compound & symmetry & system & method & remark & result \\
\hline
Si-doped zinc-blende Al0.75Sc0.25N (6.25% of cation sites) with 2.08% compensating cation vacancies & - & 0 GPa, Al32Sc12Si3N48 quasirandom supercell, single configuration & r2SCAN+rVV10 & - & ECN of Al 4.0; mean bond length of aluminum atoms 1.903 Å; ECN of Sc 3.9; mean bond length of scandium atoms 2.065 Å; ECN of Si 3.9; mean bond length of silicon atoms 1.763 Å \\
AsB & F-43m & under (111)[11-2] shear, all other stress components relaxed & r2SCAN meta-GGA & - & B-As bond length (most elongated bond of this type) under a shear strain of 17.5% 2.106 Å; B-As bond length (most elongated bond of this type) under a shear strain of 21% 2.119 Å; B-As bond length (most elongated bond of this type) under a shear strain of 24.5% 2.132 Å; B-As bond length (most elongated bond of this type) under a shear strain of 28% 2.147 Å; B-As bond length (most elongated bond of this type) under a shear strain of 31.5% 2.163 Å; B-As bond length (most elongated bond of this type) under a shear strain of 35% 2.180 Å \\
clean GaAs(110) & - & neutral Sb atom on As's site, 1.35 nm² cell & HSE06-D3(BJ)//r2SCAN+rVV10 & r2SCAN+rVV10 missed its lab check & total-energy difference E_surface layer − E_6th layer -0.32 eV; ΔE_seg(L6→L2), negative for favourable segregation -0.04 eV; E(layer 3) − E(layer 6) -0.07 eV; segregation energy from the sixth to the fourth atomic layer, negative if favourable -0.02 eV \\
Rh_2 supported on α-cristobalite SiO2(101) with Si-CH3 groups at a coverage of 4.9 nm⁻² & - & most stable isomer not lying flat on the surface & r2SCAN+rVV10 & - & shortest Rh-Rh bond length in the cluster 2.24 Å; closest contact with a surface O atom 2.52 Å; net atomic charge summed over the cluster, Bader method 0.04 e; net Hirshfeld spin moment of the cluster 3.9 μB; binding energy of the cluster to the surface, relative to the free cluster in the same frozen geometry (positive if bound) 0.91 eV \\
monoclinic O2Zr & P21/c & Ge–F complex (GeZr–FO), charge +1, on the O site with 3 Zr at 2.05 to 2.16 Å, atom: Ge with 5 O at 1.83 to 1.93 Å and 1 F at 2.39 Å, part of the defect & HSE06 ΔSCF on r2SCAN geometries & such values missed their lab check & Ge 2p binding energy minus that of germanium substituting for zirconium in charge state 0 0.45 eV \\
HfZrO4 & Pc & W on Hf's site, an ordered alloy, in its lowest form at each charge & DD-r2SCAN & not checked against measurements & ΔV_rel (q = +2, E_F = E_V) -4.4 Å^3; V_rel (q = +2, E_F = CBM) 0.0 Å^3; linear strain dependence of the formation energy under in-plane biaxial tension on (001), defect charge +2, Fermi level pinned at the valence band edge 62 meV/%; first derivative of the defect formation energy with respect to tensile strain, [100] uniaxial stress, q = +2, Fermi level pinned at the top of the valence band -41 meV/% \\
one P atom filling a single W vacancy 3.1 Å beneath the Si-terminated (112) facet of tetragonal-phase WSi2 & - & - & rev-vdW-DF2 & this method missed its lab check on pure metals; metastable, as a structure with a displaced host atom lies lower & E_subst for P replacing W, with μ(P) = E(PH3, gas) − (3/2)E(H2, gas) and μ(W) = E(solid W) per atom 2.94 eV; segregation energy relative to the equivalent site 5.1 Å below the surface (negative if this site is favored) -0.61 eV \\
gaseous Rh(CO)2⁺ & - & singlet, cation of: dicarbonylrhodium & ωB97X-D3(BJ) & a ground state's spin is unsure & E_ZPE 0.452 eV; lowest harmonic vibrational wavenumber 112 cm^-1; maximum harmonic vibrational wavenumber 2292 cm^-1 \\
tetragonal (P42/nmc) HfO2 & - & clamped to the polar phase's (011) plane at +2% biaxial strain, in its own lowest orientation & DFT-LDA & the same calculation in r2SCAN+rVV10 missed its lab check; the tetragonal cell is distorted, and is tetragonal only on average & one third of the trace of the static dielectric tensor at fixed strain 28.6; static ε_zz at fixed strain, z along the film normal and the fourfold axis normal to z 33.9; lowest principal static dielectric constant at constant strain 18.2; intermediate principal value of the clamped static dielectric tensor 33.7; highest principal component of the static clamped-strain permittivity 33.9 \\
Ti at the Cu(111)/TaN(0001) coincidence interface with N-terminated WC-type TaN & - & Γ = 1/0.66 atoms/nm², 4:3 interface supercell, twisted by 30°, TaN lattice strained -0.6% and -0.6% & r2SCAN meta-GGA & not checked against measurements; an idealized interface, with no sites tried inside the TaN; the two sides sheared, so it depends on the coverage; the fracture surfaces are metastable & surface segregation energy, substitutional solute in bulk Cu to the Cu fracture surface, negative if bound -0.04 eV \\
the aqueous cleavage of the Si-F bond of Si(OSiH3)3-F (a cluster model of fluorinated SiO2) by water (helped by NH4⁺) & - & 3 further explicit waters, etchant at 1 mol/L, an alternative to the lowest path found, associative path & ωB97M-V/C-PCM//B3LYP-D4 & this method missed its lab check & Gibbs free energy of activation ΔG‡ at 25 °C for the greatest climb from the reactants or any previously reached minimum 101.7 kJ/mol \\
Cu atom dissolved interstitially in amorphous Na2Si2O5 & - & ensemble mean over amorphous models, lowest-energy site in each & HSE06 on r2SCAN geometries & not checked against measurements; a learned potential made the glass & trap level E_t − E_v (2+/+) 1.84 eV; trap level E_t − E_v (+/-) 4.35 eV \\
a-InGaZnO4 & - & O atom (bonded to 1 In, 1 Ga and 1 Zn; to 1 In, 2 Ga and 1 Zn without the defect; 1.81 Å from the defect) at interstitial H (charge +1; as a hydroxyl; nearest metals Zn at 2.2 Å, Zn at 2.4 Å, In at 2.5 Å, Ga at 2.7 Å and Ga at 2.8 Å) & r2SCAN meta-GGA & such values missed their lab check; a learned potential made the glass & ¹⁷O quadrupole coupling constant (C_Q) 4.04 MHz; η (EFG) 0.84 \\
clean Co(0001) single-crystal surface & - & ordered monolayer of the alkyne C6H10 (R-C≡CH → RCC* + ½ H2, R = butyl), 1-molecule cell, 4.76 molecules/nm² & optB88-vdW on rev-vdW-DF2 geometries & this kind of calculation missed its lab check; such changes were mostly too negative; noisy by about 0.05 eV & overlayer-induced change in work function ΔW -1.31 eV \\
zinc-blende BP & - & La-on-B substitution (LaB) & r2SCAN meta-GGA & - & Bader charge on La for defect charge state q = +1 1.45 e; Bader charge on La for defect charge state q = 0 1.43 e \\
TiN(111) covered by 2/3 ML O + 1/3 ML OH, both on the N sites that continue the bulk lattice & - & N atom (bonded to 2 H and 2 C) of intact adsorbed HNMe2, adsorbed at a surface density of 1.08 × 10¹⁴ per cm² & PBEsol ΔSCF on r2SCAN+rVV10 geometries & not checked against measurements; an idealized termination; at best metastable, as a reacted form is lower; the hole is probably overscreened in this small cell & core-level N 1s binding-energy shift (relative to N bonded to H and 2 C in gaseous HNMe2, after adding the adsorbate-free surface's work function) 0.29 eV \\
interstitial H in a non-crystalline In-Ga-Zn mixed oxide (In:Ga:Zn = 3:1:1 by moles of metal) & - & average over samples & HSE06 hybrid DFT & a learned potential made the glass; the activation energy is too high, to judge by measurements & long-range migration barrier from the lowest-energy site, charge state +1 1.37 eV \\
HfO2 with the monoclinic P21/c structure and dual cation substitution by Y (6.25%) and Ta (6.25%) & - & on a (001) polar-phase template at +2% epitaxial strain, in its own energetically favored orientation, one Hf28Y2Ta2O64 quasirandom configuration & HSE06 on r2SCAN+rVV10 geometries & not checked against measurements & calculated VBM–CBM gap (counting any defect levels) 5.19 eV \\
gaseous Sb2⁻ & - & doublet, anion of: diantimony & ωB97X-D3(BJ) & - & r(Sb-Sb) 2.500 Å \\
otherwise adsorbate-free Si(001)-2×1 at +1.5% in-plane strain & - & reaction SiH3* → SiH2* + H* (decomposition of an adsorbed fragment; the group's H moves to a surface Si atom that is three or more bonds from its site, and its Si atom bonds to a surface Si atom that is two bonds from its site) at the two atoms of one dimer (Si-SiH3 and Si-H), A = 2.44 nm² per surface cell & HSE06-D3(BJ)//r2SCAN+rVV10 & not checked against measurements; a bare dimer is flat rather than buckled in some state; on this stretched face a flat dimer may be lower & reaction energy -0.59 eV; reaction energy into the product at the optimal site identified -0.81 eV \\
amorphous In-Zn mixed oxide with a molar In-to-Zn ratio of 1:2 & - & In atom (bonded to 5 O; 3.56 Å from the defect) at interstitial H (charge -1; as a hydroxyl; nearest metals Zn at 2.3 Å, Zn at 2.6 Å, Zn at 2.6 Å, Zn at 2.6 Å and Zn at 2.7 Å) & r2SCAN meta-GGA & such values missed their lab check, which had only other elements; a learned potential made the glass; it may ionize in a larger cell; metals trap two of the electrons, and in HSE06 such forms are almost never as stable as charge +1; the sign means little, as η is near 1 & ¹¹⁵In quadrupolar coupling constant C_Q 154 MHz; η (EFG) 0.91 \\
*Al(N(CH3)2)3Cl → *Al(N(CH3)2)3 + *Cl on RhAl(110) (Al/Rh termination) & - & - & harmonic transition-state theory on rev-vdW-DF2 & this method missed its lab check on barriers & log10(k_f/s⁻¹) at 200 °C 4.0; log10(k_f/s⁻¹) at 300 °C 5.8; log10(k_f/s⁻¹) at 400 °C 7.0; log10 of the reverse reaction rate per site in s⁻¹ at unit coverages and 300 °C 1.8 \\
free pair of neutral rubidium and barium atoms & - & CM-frame energies, classical scattering off the repulsive wall of the lowest electronic state found & scalar-relativistic PBE0 & not checked against measurements & cross section for momentum transfer at an energy of 100 eV 6.10 Å²; cross section for momentum transfer at an energy of 300 eV 3.62 Å²; cross section for momentum transfer at an energy of 1000 eV 1.89 Å²; cross section for momentum transfer at an energy of 3000 eV 0.998 Å² \\
amorphous Ga-Zn mixed oxide with a molar Ga-to-Zn ratio of 1:5 & - & O atom (bonded to 1 Ga and 2 Zn; to 1 Ga and 3 Zn without the defect; 3.04 Å from the defect) at interstitial H (charge -1; as H on metal; nearest metals Zn at 1.7 Å, Zn at 2.0 Å, Zn at 2.2 Å, Zn at 3.0 Å and Ga at 3.2 Å) & HSE06 on r2SCAN geometries & such values missed their lab check; a learned potential made the glass; usually not the lowest form at this charge & ¹⁷O quadrupole coupling constant (C_Q) 3.11 MHz \\
alpha-Al2O3 & R-3c & Ir on Al's site, net spin 2 μB at charge +2 and 1 μB at charge +1 & r2SCAN meta-GGA & such barriers missed their lab check, and real ones can be far lower & classical barrier to hole trapping by the defect in charge state +1, from configuration-coordinate curves 0.02 eV; ΔE_b for h⁺ capture (Marcus), initial charge state +1 0.03 eV \\
Na atom dissolved interstitially in amorphous WO3 & - & charge: +1, configurational average over supercells & PBEsol on r2SCAN geometries & not checked against measurements; a learned potential made the glass & diffusion barrier for 10 Å of travel starting at the global-minimum site 0.68 eV \\
free pair of neutral palladium and mercury atoms & - & state: lowest found, energy reference: free atoms & scalar-relativistic r2SCAN & not checked against measurements & V(r = 0.4 Å) 8198.6 eV; V(r = 0.45 Å) 5709.9 eV; V(r = 0.5 Å) 4098.8 eV; V(r = 0.6 Å) 2265.7 eV; V(r = 0.7 Å) 1305.7 eV; V(r = 0.8 Å) 767.9 eV \\
an adlayer of atomic N on Si-terminated MnP-type RhSi(011) (axes b < a < c) & - & 1.58 nm² cell & r2SCAN+rVV10//rev-vdW-DF2 & not checked against measurements; the surface itself rearranges; lies above a mixture of thinner and denser layers in rev-vdW-DF2; may be too high, as it was run without spin & integral formation energy per adsorbate at 2.5 nm⁻², referred to gaseous N2 0.57 eV; integral formation energy per adsorbate at 5.1 nm⁻², referred to gaseous N2 0.51 eV \\
gas-phase reaction AlBr3(PMe3) → AlBr3 + PMe3 & - & - & ωB97M-V//PBE0-D3(BJ) & this method missed its lab check & BDE at 298 K 149.0 kJ/mol; reaction Gibbs free energy at 298 K and 1 bar 101 kJ/mol; reaction Gibbs free energy at 500 K and 1 bar 65 kJ/mol; reaction Gibbs free energy at 700 K and 1 bar 29 kJ/mol \\
bare Mo(110) & - & bis(tert-butylimido)bis(dimethylamido)molybdenum adsorbed, 1.54 nm² cell & r2SCAN+rVV10 & - & ΔE_ads for the molecularly adsorbed state (negative = stable) -5.30 eV \\
aqueous cleavage of the Si-H bond of Si(SiH3)3-H (a cluster model of silicon) by HO2⁻ (keeping its O-O bond) & - & 1 M etchant, 3 more waters treated explicitly, associative channel & DLPNO-CCSD(T)/CBS//B3LYP-D4 plus ωB97M-V/SMD solvation & this method missed its lab check; the change with temperature is unreliable & log10 of the per-bond transition state theory rate in s⁻¹ at 80 °C in 1 M etchant -1.8 \\
gas-phase formation of MoO(SiCl3)Cl3 and SiCl4 from MoOCl4 and Si2Cl6 by silylation & - & - & ωB97X-D3(BJ) & - & ΔS‡(298 K, 1 bar) relative to separated reactants on the singlet surface -195.7 J/(mol K); zero-point energy of the singlet transition state relative to the separated reactants 2.4 kJ/mol \\